Simulation summary

Compound, System, Method, Remark, Result
the aqueous cleavage of the Si-N bond of Si(OSiH3)2(NH2)-NHSiH3 (a cluster model of silicon oxynitride) by HF, "3 further explicit waters, etchant at 1 mol/L, an alternative to the lowest path found, associative path", PBE0-D3(BJ)/SMD//B3LYP-D4, this method missed its lab check; ωB97M-V's Si-N barriers are far below those from measured etch rates, activation free energy at 25 °C (largest rise from the reactants or any earlier minimum) 62.3 kJ mol⁻¹
amorphous InGaZnO4 quenched at 3 K/ps, "Zn atom (neighbours O at 1.89, 1.92, 1.95 and 2.08 Å; nearest metal Ga at 3.15 Å; 2.8 Å from the defect) at interstitial H (charge 0; as H on metal; nearest metals Zn at 1.7 Å, Ga at 2.1 Å, Zn at 2.8 Å, Ga at 3.2 Å and In at 3.4 Å)", r2SCAN, a learned potential made the glass; the isotropic part lacks core polarization; this form is never the stable one in HSE06, isotropic ⁶⁷Zn hyperfine coupling constant -4.0 MHz; ⁶⁷Zn hyperfine principal value (smallest in magnitude) -3.6 MHz; zinc-67 principal hyperfine parameter A of intermediate magnitude -4.1 MHz; principal ⁶⁷Zn HFCC (largest in magnitude) -4.2 MHz
"antipolar orthorhombic (Pbca) Hf0.5Zr0.5O2 doped with 6.25 cat.% Sm, charge-compensated by oxygen vacancies on 1.56% of the O sites", "0 GPa, Hf15Zr15Sm2O63 quasirandom supercell, single configuration", r2SCAN+rVV10, not checked against measurements, shortest cell edge in the pseudocubic setting 5.034 Å; middle pseudocubic lattice parameter 5.100 Å; length of the longest pseudocubic cell edge 5.261 Å
amorphous HfO2 with 6.7 OH per nm², "reaction O-H* + HfCl4 → O-HfCl3* + HCl at a full inhibitor layer of butanethiol (bound by BuSH + OH* → C4H9S* + H2O; 3.3 per nm²), less one molecule per cell,, 1.19 nm² cell, gas at 10 Pa", transition-state theory on rev-vdW-DF2//r2SCAN+rVV10, not checked against measurements; an unconfirmed saddle; one patch of a glass that a learned potential made; the separated products may be too high; with estimated vibrations, "log10 of the net turnover frequency in s⁻¹ at 150 °C, neglecting competing reactions 3.5; log10 of the net turnover frequency in s⁻¹ at 250 °C, neglecting competing reactions 4.1; log10 of the net turnover frequency in s⁻¹ at 350 °C, neglecting competing reactions 4.1"